Cu(111) slab, initially bare, with Cl surface coverage of 18.2 atoms per square nanometre, surface unit cell of 0.66 nm² by r2SCAN+rVV10 (remark: a rebuilt layer, which a real surface needn't reach; from a provisional projection; r2SCAN+rVV10's magnetism here may be an artefact) => ⟨ICOHP⟩ of Cl–Cu bonds, added Cl bound to 3 Cu -1.30 eV, mean ICOBI per Cl–Cu bond, added Cl with 3 Cu neighbours 0.18